DFT results

Ba3 Bi1 O9 Sn2 [P-3m1, #164], neutral V(Ba) (site 2 of 2), 30-atom simulation cell by HLE17 (remark: doubtful: the average over energy may be far from the value at the Fermi level itself, and can even change the other way) → density of states N(E) averaged over approximately E_F ± 0.4 eV 0.338 states/eV per atom
BeZn2SSe2 [Imm2] by PBEsol → theoretical band gap 2.00 eV
Mn4RhCo3 [I4/mmm] by AM05 → net magnetic moment μ 2.01 μ_B/atom
W3MoS4Te4, I substituting for S (site 2 of 2) in a sheet, 1 in 12 by HISS → theoretical largest gap near E_F 0.739 eV, theoretical highest occupied to lowest unoccupied eigenvalue gap 0.409 eV, net spin magnetic moment per cell 1 μ_B, maximum spin magnetic moment on a single atom 0.664 μ_B
Sn3Si8C3 [Cm], neutral Si vacancy (site 3 of 8), 42-atom cell by LDA → density of states N(E) averaged over approximately E_F ± 0.4 eV 0.253 states/eV per atom
ordered Sr2.5Ca0.5Zn2 [P4/mmm, #123], (110) surface, 5.4 Å thick layer by r2SCAN → average nearest-neighbor distance 3.205 angstrom, slab thickness between the outermost nuclei 3.061 angstrom, minimum distance between any two atoms 3.137 angstrom
Pt3 S5 Se5 Ti2 [P3m1, #156] by optB88-vdW → density of states N(E) averaged over approximately E_F ± 0.4 eV 0.272 states/eV per atom
Au1 Ba1 Sc1 Te3 [Cmcm, #63], (110) surface, 12.5 Å thick layer by r2SCAN (remark: doubtful: the cells may differ in a second way, such as a distortion that only some of them made, so their differences needn't come from the stated change) → electron affinity (EA) 3.82 eV
ZrPtSe2Te2 [P3m1], P substituting for Se (next to 3 Zr), 1 in 8 by LDA (remark: doubtful: it includes the strain energy of another functional's geometry) → energy of substitution 1.03 eV
C1 V3 [Pnma, #62], (010) surface, 16.4 Å thick layer by HSE06 → theoretical band gap 0.00 eV
Cs1 F1 H2 Na2 [Immm, #71], (010) surface, 9.2 Å thick layer by PBEsol → E_surf 0.22 J/m2
MnFe2PtNi2 [P4mm], (110) surface, 7.4 Å film by r2SCAN (remark: not the ground state) → theoretical band gap 0.00 eV
Nb1 Pt3 [P21/m, #11], Cd(Nb) (site 2 of 2), 1 out of 8 by r2SCAN+SOC → density of states N(E) averaged over approximately E_F ± 0.4 eV 0.559 states/eV per atom
Mg3YSc3 [P63/m], (0001) surface, 13.1 Å film by PBEsol → theoretical band gap 0.00 eV
Al1 La5 Pd2 [Fmmm, #69], Pb(Al), 1 out of 4 by SevenNet-0 (machine-learned potential) → energy of substitution -0.77 eV
CsScCdBr6 [P312], neutral Br vacancy, 27-atom cell, from the pure elements by PET-OMat-S+D3(BJ) (machine-learned potential) → formation energy 2.87 eV